Within PBEsol+SOC, the SnFe₂U₂(100) surface [P4/mbm, No. 127] (d_slab = 7.2 Å) (remark: doubtful) is found to have a vacuum work function of 3.31 eV.

4H hexagonal Ag was studied in SG4, where its average DOS within approximately ±0.4 eV of the Fermi level equals 0.285 states/eV per atom.

Within r2SCAN meta-GGA, In on the Mg site (site 1 of 3) in wadsleyite (Mg₂SiO₄) (1/8 substitution) is found to have a ΔE_sub of 6.18 eV.

A neutral Pd monovacancy in Pd₂Mo [I4/mmm, No. 139] (27 atoms/cell) was studied in DFT (PBEsol), where its average DOS within approximately ±0.4 eV of the Fermi level equals 0.754 states/eV per atom.

Pt on the Ni site (13-fold site) in Ni₆Ge₂Si [P-62m, No. 189] (1/18 substitution) was studied in vdW-DF3-opt2, where its average DOS within approximately ±0.4 eV of the Fermi level equals 0.347 states/eV per atom.

Within HISS, NiCoCa₂O₂ [I-42m, No. 121] is found to have a net magnetization of 0.17 μB per atom.

Within BLYP, Pd₂Ni₂Pt₄Mg [Imm2, No. 44] is found to have an average DOS within approximately ±0.4 eV of the Fermi level of 1.185 states/eV per atom, a spin polarization P close to the Fermi level of -15.10 % and a maximum spin magnetic moment on a single atom of 0.393 μB.

the Pb₃SeTe₂(100) surface [Pmmn, No. 59] (d_slab = 8.9 Å) was studied in HSE06 hybrid DFT, where its E_vac − E_CBM equals 3.59 eV.

A freestanding sheet of Bi₂PbPo₄ [R-3m, No. 166] (1L) was studied in HSE06 hybrid DFT, where its me* equals 0.06 m_e.

Within r2SCAN meta-GGA, Pb substituting for Pt in BaPtN [P42/mmc] (1 in 8) is found to have an average DOS within approximately ±0.4 eV of the Fermi level of 0.396 states/eV per atom.

The (010) surface of Li3NbO4 [Pmn21] (11.2 Å film) was studied in r2SCAN+D3(BJ)-ATM, where its E_vac − E_CBM equals 0.96 eV.

the Cu₃Au₂(110) surface [Immm, No. 71] (d_slab = 8.6 Å) was studied in HSE06 hybrid DFT, where its theoretical bandgap equals 0.00 eV.

The (100) surface of Pd8SbSe2 [C2/m] (13.9 Å film) was studied in r2SCAN meta-GGA, where its surface formation energy equals 0.59 J/m².

Within r2SCAN meta-GGA, Zr₄CSb₂As [P-3m1, No. 164] is found to have a formation enthalpy of -0.95 eV per atom.

Within DFT (PBEsol), Ti on the vanadium site in CrMo₂VN₄ [P3m1, No. 156] (1/4 substitution) is found to have a lattice parameter a of 2.783 Å, a unit cell dimension c of 10.82 Å, an average nearest-neighbor distance at the 6-coordinate dopant site of 2.089 Å and a volume change per atom of 0.903 %.

A neutral Ni vacancy in NiAl12 [Im-3] (52-atom cell) was studied in HSE06 hybrid DFT, where its average DOS within approximately ±0.4 eV of the Fermi level equals 0.339 states/eV per atom.

The (11-20) surface of BaYPd2Ga2 [P-3m1] (9.0 Å film) was studied in HISS, where its vacuum work function equals 3.18 eV.

The (110) surface of TaMoN [P4/nmm] (6.5 Å film) was studied in DFT (PBEsol), where its vacuum work function equals 3.90 eV.

Within DFT-LDA, Pd on the Ni site in NiPtNb₂ [P4/mmm, No. 123] (1/8 substitution) (remark: doubtful: it includes the strain energy of another functional's geometry) is found to have a ΔE_sub of -0.32 eV.

the cubic K₂GeF₆(111) surface (d_slab = 14.2 Å) was studied in DFT-LDA, where its E_vac − E_CBM equals 2.04 eV.

Within HSE06 hybrid DFT, the In₂Ni₉La(100) surface [P4/mbm, No. 127] (d_slab = 4.1 Å) is found to have a net magnetization of 0.62 μB per atom.

A neutral Ge monovacancy (site 2 of 5) in ordered Ge₂.₅Si₂.₅C [P1, No. 1] (48 atoms/cell) was studied in r2SCAN+SOC, where its average DOS within approximately ±0.4 eV of the Fermi level equals 0.147 states/eV per atom.

Within DFT (PBEsol), the Fe₂MoB₄(001) surface [Immm, No. 71] (d_slab = 6.3 Å) is found to have an average DOS within approximately ±0.2 eV of the Fermi level of 0.578 states/eV per atom, a spin polarization P close to the Fermi level of -27.54 % and a maximum spin magnetic moment on a single atom of 1.554 μB.

MgHgTe2 [P-4m2] was studied in HSE06 hybrid DFT, where its theoretical widest band gap in the vicinity of the Fermi level equals 1.415 eV and its theoretical HOMO-LUMO gap equals 1.415 eV.